compound & symmetry & theory & result \\
\hline
Ba$_{2}$CaCu$_{3}$F$_{14}$ & C2/c & DFT-r2SCAN & electron mass parallel to the b-axis 5.8 m_0 \\
Nb$_{2}$SiTe$_{4}$ & P2$_{1}$/c & r²SCAN+rVV10 & effective mass m$_{n}$* for electrons 3° away from the a axis 0.28 m_0; electron mass parallel to the b-axis 0.39 m_0; electron m* at 3° relative to the a–b plane normal 1.6 m_0 \\
C10H8BiCl3N2 & P-1 & r²SCAN+rVV10 & m$_{e}$* (13° from [110]) 1.7 m_0; m$_{e}$* (13° from [1$\bar{1}$$\bar{1}$]) 3.2 m_0; m$_{e}$* (8° from [01$\bar{1}$]) 5.5 m_0 \\
orthorhombic Tb$_{2}$TiO$_{5}$ & - & DFT-r2SCAN & electron mass parallel to the b-axis 1.6 m_0; c-axis electron effective mass 1.8 m_0 \\
Bi$_{2}$Se$_{2}$S & R3m & r²SCAN+rVV10 & effective mass of electrons in the (001) plane 0.15 m_0; c-axis electron effective mass 2.1 m_0 \\
TlSrScBr$_{6}$ & P$\bar{3}$1c & r²SCAN+rVV10 & effective mass of electrons in the (001) plane 3.3 m_0; c-axis electron effective mass 2.5 m_0 \\
Ba$_{2}$Cu$_{2}$CoO$_{2}$S$_{2}$ & I4/mmm & DFT-r2SCAN & effective mass of electrons in the (001) plane 4.3 m_0; c-axis electron effective mass 4.8 m_0 \\
NaErGeO4 & Pnma & DFT-r2SCAN & effective electron mass in the a direction 0.42 m_0; c-axis electron effective mass 0.45 m_0; electron mass parallel to the b-axis 0.46 m_0 \\
C8H4Cu2IN5 & C2/c & r²SCAN+rVV10 & electron effective mass m$_{e}$* at 14° from c 8.3 m_0; electron mass parallel to the b-axis 8.7 m_0; electron eff. mass (14° off the (100) normal) 17 m_0 \\
RbYGeSe3 & P21/m & r²SCAN+rVV10 & electron mass parallel to the b-axis 0.15 m_0; effective mass m$_{n}$* for electrons 4° away from the a axis 1.6 m_0; electron m* at 4° relative to the a–b plane normal 21 m_0 \\
Cu$_{2}$ZrSeS$_{2}$ & C2/m & DFT-r2SCAN & electron mass parallel to the b-axis 0.45 m_0; electron eff. mass (18° off the (100) normal) 1.0 m_0; electron effective mass m$_{e}$* at 18° from c 2.9 m_0 \\
KCuCdS$_{2}$ & P2/c & r²SCAN+rVV10 & electron eff. mass (8° off the (100) normal) 0.36 m_0; electron effective mass m$_{e}$* at 8° from c 0.45 m_0; electron mass parallel to the b-axis 0.98 m_0 \\
β-copper(II) hypophosphite & - & r²SCAN+rVV10 & electron mass parallel to the b-axis 9.2 m_0; effective electron mass in the a direction 19 m_0 \\
CuCrTiS4 & Cm & DFT-r2SCAN & electron mass parallel to the b-axis 0.46 m_0; electron eff. mass (21° off the (100) normal) 0.68 m_0; electron effective mass m$_{e}$* at 21° from c 6.9 m_0 \\
BaCaPdO$_{3}$ & C2/m & DFT-r2SCAN & electron mass parallel to the b-axis 0.18 m_0; effective mass m$_{n}$* for electrons 4° away from the a axis 7.8 m_0; electron m* at 4° relative to the a–b plane normal 14 m_0 \\
CsVBr$_{3}$ & P6$_{3}$/mmc & r²SCAN+U+rVV10 & effective mass of electrons in the (001) plane 4.5 m_0; c-axis electron effective mass 4.3 m_0 \\
TlPuTeO$_{6}$ & C2/m & DFT-r2SCAN & electron mass parallel to the b-axis 1.1 m_0; electron m* at 21° relative to the a–b plane normal 14 m_0 \\
C$_{7}$H$_{4}$BClF$_{3}$KO & P2$_{1}$/c & r²SCAN+rVV10 & electron mass parallel to the b-axis 11 m_0; c-axis electron effective mass 16 m_0 \\
C$_{30}$H$_{46}$ & P$\bar{1}$ & r²SCAN+rVV10 & effective electron mass in the a direction 5.5 m_0 \\
Li$_{6}$I$_{5}$Br & C2/m & r²SCAN+rVV10 & effective mass m$_{n}$* for electrons 4° away from the a axis 0.33 m_0; electron mass parallel to the b-axis 0.35 m_0; electron m* at 4° relative to the a–b plane normal 0.47 m_0 \\
HgNpS2 & P-3m1 & r²SCAN+rVV10 & effective mass of electrons in the (001) plane 3.1 m_0; c-axis electron effective mass 8.0 m_0 \\
Ca2AgScTe4 & P2/m & r²SCAN+rVV10 & electron mass parallel to the b-axis 0.30 m_0; conduction-band effective mass along the [101] axis 0.39 m_0; conduction-band effective mass along the [10$\bar{1}$] axis 25 m_0 \\
SrAlOsO6 & P312 & DFT-r2SCAN & effective mass of electrons in the (001) plane 7.1 m_0; c-axis electron effective mass 10 m_0 \\
Pb$_{2}$HgO$_{2}$Br$_{2}$ & C2/m & r²SCAN+rVV10 & electron mass parallel to the b-axis 0.45 m_0; electron eff. mass (13° off the (100) normal) 0.47 m_0; electron effective mass m$_{e}$* at 13° from c 0.78 m_0 \\